First-principles data

## Mn2Ni3Si [P63/mmc], Sn substituting for Si, 1 in 6
DFT-HSE06 results
ΔE_sub: 1.47 eV

## ScInZnN [Cmcm]
EV93 results
electronic density of states near the Fermi level (within about 0.4 eV): 0.299 states/eV per atom